Computed values

hybrid DFT (HSE06) run on cubic TaMo15 (Pm-3m), lead substituting for molybdenum (Pb_{Mo}) (site 2 of 4), substitution level 1/30 finished: substitution energy = 2.13 eV
MACE-MPA-0 (machine-learned potential) run on trigonal CrMoCN (P3m1) finished: volume per atom = 9.2 Å3/atom
MACE-MPA-0 (machine-learned potential) run on hexagonal LaNiGa (P63/mmc), neutral nickel vacancy (V_{Ni}), 24-atom supercell, referenced to the pure elements finished: energy of formation = 1.11 eV
DFT (PBEsol) run on orthorhombic ZrMnGe (Pnma), (010) surface plane, film 7.4 angstroms in thickness finished: surface formation energy = 2.23 J/m^2
OFR2 run on TaW3S2Se6 (Pmm2), Te substituting for Se (site 1 of 3), 1 in 12 (remark: doubtful: it includes the strain energy of another functional's geometry) finished: substitution energy = 0.81 eV
hybrid DFT (HSE06) run on tetragonal CdSn3Te4 (P4/mmm) finished: calculated Eg = 0.00 eV [expt.: CdSn3Te4 (rock salt, Fm-3m): optical gap 0.8 eV (film, 298 K, direct, approximate, optical transmission)]
DFT (PBEsol) run on Fe4Pt3Pd (P4/mmm), neutral Pt-on-Fe antisite, 32-atom cell finished: D(E) averaged from about 0.4 eV below to about 0.4 eV above EF = 0.789 states/eV per atom, spin polarization near the Fermi level = -34.31 %, net μ_spin per cell = 49.58 μB, maximum spin magnetic moment on a single atom = 2.972 μB
DFT (r2SCAN) run on tetragonal VMnGa (I4mm), neutral gallium vacancy (Vac_{Ga}), 27-atom supercell, referenced to the pure elements finished: energy of formation = 2.30 eV
MACE-MPA-0 (machine-learned potential) run on trigonal YSc2S3 (P-3m1), (11-20) surface plane, film 5.6 angstroms in thickness finished: surface formation energy = 0.87 J/m^2
DFT (PBEsol) run on monoclinic Ag3Cu2Al5 (Cm), silicon substituting for aluminum (Si_{Al}) (next to 1 Ag, 6 Al and 5 Cu), substitution level 1/15 finished: D(E) averaged from about 0.4 eV below to about 0.4 eV above EF = 0.268 states/eV per atom
MS-B86bl run on hexagonal Ti3Nb3Ge2Si (P-62m), (10-10) surface plane, film 5.9 angstroms in thickness finished: D(E) averaged from about 0.2 eV below to about 0.2 eV above EF = 1.097 states/eV per atom
r²SCAN+rVV10 run on c-BN, cobalt substituting for boron (Co_{B}), dopant: Co, 6.25% finished: calculated widest gap in the density of states around EF = 2.043 eV, calculated occupied-unoccupied gap = 0.000 eV [expt.: undoped BN (cubic, F-43m): band gap 6.1 eV]
MS-PBEl run on rhombohedral Ti4BiSb3 (R3) (remark: doubtful: it includes the strain energy of another functional's geometry) finished: formation energy per atom = -0.47 eV per atom
hybrid DFT (HSE06) run on trigonal ordered Sr0.5Ca0.5Si2 (P-3m1), (11-20) surface plane, film 5.9 angstroms in thickness (remark: doubtful: this k-mesh is coarse for a metal) finished: WF = 3.84 eV
DFT (PBEsol) run on tetragonal La2BiO2 (I4/mmm), hafnium substituting for bismuth (Hf_{Bi}), dopant: Hf, 11.1% finished: D(E) averaged from about 0.4 eV below to about 0.4 eV above EF = 0.304 states/eV per atom
DFT (r2SCAN) run on trigonal RbCrVCl6 (P312), (11-20) surface plane, film 12.4 angstroms in thickness finished: surface formation energy = 0.33 J/m^2
PET-OMat-S (machine-learned potential) run on Yb2Pd5Pt (I4/mmm) finished: Voigt–Reuss–Hill shear modulus = 59.42 GPa, polycrystalline Young's modulus (Hill) = 156.0 GPa, highest phonon frequency at q = 0 for the cell used in the calculation = 178.8 cm-1, ΔE_mix vs. Pm-3m YbPt3 and Pm-3m YbPd3 = -6.201 meV/atom, Poisson's ratio from the Hill-averaged bulk and shear moduli = 0.313, vL (polycrystal) = 4.088 km/s
r²SCAN+D3(BJ) run on trigonal ZrP2O6F2 (P-3) finished: length of lattice vector a = 5.460 Å, c-axis lattice parameter = 5.703 Å
DFT (r2SCAN) run on cubic ordered Al0.75Ga0.25Sb (P-43m) finished: bulk modulus B0 = 55 GPa
r²SCAN+rVV10 run on tetragonal YZr4Ru5 (P4/mmm), (110) surface plane, film 9.2 angstroms in thickness finished: surface formation energy = 2.48 J/m^2
DFT (r2SCAN) run on trigonal BaLa2Cu (P-3m1) finished: volume per atom = 39.2 Å3/atom
DFT (PBEsol) run on HfCo2BSi (I4mm) (remark: doubtful: it relaxed to a cell whose proportions differ from the given one's by over 8%) finished: D(E) averaged from about 0.4 eV below to about 0.4 eV above EF = 0.506 states/eV per atom
r²SCAN+rVV10 run on hexagonal Zr2Ga (P63/mmc) finished: D(E) averaged from about 0.2 eV below to about 0.2 eV above EF = 0.870 states/eV per atom
hybrid DFT (HSE06) run on hexagonal Ba3AlN3 (P63/m) finished: calculated Eg = 1.14 eV